Computed values

Task: estimate the r2SCAN meta-GGA result for SrNiSnAs in Cmcm, No. 63.
Answer: As quadrupolar coupling constant C_Q (absolute value) 170 MHz and highest-frequency As NQR line 89.7 MHz

Q: What does r²SCAN+U give for Li2Ti2(PO4)3 in Pbcn, No. 60?
A: The Ti quadrupolar coupling constant C_Q (absolute value) is 32.4 MHz and the highest-frequency Ti NQR line is 6.90 MHz.

Task: estimate the r²SCAN+rVV10 result for C4H10Cu2I2N2 in C2/c.
Answer: Cu quadrupolar coupling constant C_Q (absolute value) 27.3 MHz, highest-frequency Cu NQR line 13.7 MHz, V_zz(I) 28.2 ×10²¹ V/m², η of the EFG at I 0.86, I quadrupolar coupling constant C_Q (absolute value) 468 MHz and highest-frequency I NQR line 127 MHz

Q: What does r2SCAN meta-GGA give for CrMnRh4Al2 in P4/mmm?
A: The Mn quadrupolar coupling constant C_Q (absolute value) is 2.21 MHz, the highest-frequency Mn NQR line is 0.663 MHz, the V_zz(Rh) is 2.64 ×10²¹ V/m² and the η of the EFG at Rh is 0.71.

Task: estimate the r²SCAN+rVV10 result for Cs3LaBi2Te6 in C2/m, No. 12.
Answer: Bi quadrupolar coupling constant C_Q (absolute value) 36.3 MHz and highest-frequency Bi NQR line 6.05 MHz

Q: What does r²SCAN+rVV10 give for EuGa2Se4 in Cccm, No. 66?
A: The Ga quadrupolar coupling constant C_Q (absolute value) is 9.08 MHz and the highest-frequency Ga NQR line is 4.70 MHz.

Task: estimate the r2SCAN meta-GGA result for ScTiCo4Al2 in P4/mmm, No. 123.
Answer: Ti quadrupolar coupling constant C_Q (absolute value) 2.24 MHz, highest-frequency Ti NQR line 0.443 MHz, V_zz(Co) 0.34 ×10²¹ V/m², η of the EFG at Co 0.55, Co quadrupolar coupling constant C_Q (absolute value) 3.47 MHz and highest-frequency Co NQR line 0.720 MHz

Q: What does r2SCAN meta-GGA give for SrEu2Ti2O7 in I4/mmm, No. 139?
A: The Eu quadrupolar coupling constant C_Q (absolute value) is 323 MHz, the highest-frequency Eu NQR line is 96.8 MHz, the V_zz(Ti) is 0.99 ×10²¹ V/m², the η of the EFG at Ti is 0.02, the Ti quadrupolar coupling constant C_Q (absolute value) is 5.93 MHz and the highest-frequency Ti NQR line is 1.27 MHz.

Task: estimate the r2SCAN meta-GGA result for Sc3Hf4TiN8 in R-3m, No. 166.
Answer: Ti quadrupolar coupling constant C_Q (absolute value) 2.40 MHz and highest-frequency Ti NQR line 0.515 MHz

Task: estimate the r2SCAN meta-GGA result for BaMgAu2 in R-3m, No. 166.
Answer: Mg quadrupolar coupling constant C_Q (absolute value) 12.2 MHz and highest-frequency Mg NQR line 3.66 MHz

Q: What does r2SCAN meta-GGA give for SrScRh6B4 in Pmmm, No. 47?
A: The Sc quadrupolar coupling constant C_Q (absolute value) is 6.23 MHz and the highest-frequency Sc NQR line is 1.19 MHz.

Q: What does r²SCAN+rVV10 give for CuC4N10H10Cl2 in P-1, No. 2?
A: The Cl quadrupolar coupling constant C_Q (absolute value) is 23.5 MHz and the highest-frequency Cl NQR line is 11.9 MHz.

Q: What does r2SCAN meta-GGA give for Mg7In2Al2 in C2/m, No. 12?
A: The Al quadrupolar coupling constant C_Q (absolute value) is 4.40 MHz and the highest-frequency Al NQR line is 1.32 MHz.

Q: What does r2SCAN meta-GGA give for Ca2IrAuN in P4/mmm, No. 123?
A: The N quadrupolar coupling constant C_Q (absolute value) is 1.81 MHz and the highest-frequency N NQR line is 1.36 MHz.

Task: estimate the r²SCAN+rVV10 result for RbMgPuTe3 in P21/m.
Answer: Mg quadrupolar coupling constant C_Q (absolute value) 3.06 MHz and highest-frequency Mg NQR line 0.827 MHz

Task: estimate the r2SCAN meta-GGA result for Y2NiPd in P2_1/m, No. 11.
Answer: Pd quadrupolar coupling constant C_Q (absolute value) 116 MHz and highest-frequency Pd NQR line 34.4 MHz